Calculated properties

formula & space group & system & theory & remark & result \\
\hline
CuAl2-type AgIn$_2$ & - & +0.5% [110] uniaxial strain & HSE06 hybrid DFT & doubtful: the k-mesh, or the interpolation on it, may be too coarse & energy relative to the unstrained structure 0.046 meV per atom; tension-positive uniaxial stress -0.019 GPa \\
CaB2Se4 & I4/m & - & HSE06 hybrid DFT & - & mass density 4.035 g/cm³; average nearest-neighbour interatomic distance 2.192 angstrom; lattice constant a 7.522 angstrom; c-axis lattice parameter 5.493 angstrom; mean bond length between the Se site and its 2 nearest neighbours 2.063 angstrom \\
FeMnPtPd2Ni3 & Pm & - & DFT (PBEsol) & - & smallest first-neighbour distance of iron 2.561 angstrom; maximum first-shell bond length around iron 2.725 angstrom \\
Hf1 S1 Te7 Zr3 & P3m1, trigonal & under 6 GPa pressure & r²SCAN+D3(BJ) & - & electronic density of states near the Fermi level (within about 0.4 eV) 0.287 states/eV per atom \\